1. Rb2MgSiO4 (I-42m): TASK electron effective mass 0.47 m_e
2. Ca3InO (Pm-3m): LAK formation energy -1.5 eV per atom
3. Zr6C5 (C2/m): r2SCAN crystallographic density D_x 6.393 g cm⁻³, nearest-neighbor distance averaged over all atoms 2.272 angstrom, lattice constant a 5.787 angstrom, unit-cell parameter b 10.00 angstrom, length of lattice vector c 5.786 angstrom, conventional unit cell angle β 109.6 deg
4. FrRbAg2Te2 (P-3m1): MVS electron effective mass 0.18 m_e